DFT results

At the GGA-PBEsol level, Mn substituting for V in Ta2VMoC2 [P3m1] (1 in 4) shows a substitution energy of 1.0 eV.
According to BEEF-vdW, the PdAl3(100) surface [Pnma] (16.8 Å thick) has a density of states within about 0.2 eV of the Fermi level of 0.335 states/eV per atom.